DFT results

When oxygen-site carbon (C(O)) (5-fold site) in Sr2PbO4-type Cd2SnO4 (site fraction 1/16) is calculated with PBEsol+D3, the total magnetic moment per cell is 2.062 μ_B and the highest spin moment of any atom is 0.950 μ_B. When mitrofanovite Pt3Te4 in R-3m is calculated with AM05, the DOS within ~0.4 eV of EF is 0.345 states/eV per atom. We ran r2SCAN on SrWGaO5 in C2/c and found that its minimum distance between any two atoms is 1.839 Å. We ran HSE06 on the (001) CeRu4Sn6 surface in I-42m (t_film = 9.7 Å) and found that its surface formation energy is 1.5 J/m². When Hf3TaSe8 in P-3m1 is calculated with r2SCAN+D3(BJ), the a-axis lattice constant is 3.687 Å and the c is 24.85 Å. We ran HISS on the (001) Zr2TaGe6 surface in C222 (t_film = 20.8 Å) and found that its computed bandgap is 0.0 eV. We ran r2SCAN on germanium-site aluminum (Al(Ge)) in Mg2Cu3Ge in R-3m (site fraction 1/4) and found that its a-axis lattice constant is 5.011 Å, its c is 12.02 Å, its avg. dopant–NN distance (6 neighbors) is 2.467 Å and its lattice volume change on a per-atom basis is 0.086 %. When the (110) RhCo4 surface in I4/mmm (t_film = 5.4 Å) is calculated with PBEsol, the work function Φ is 4.9 eV.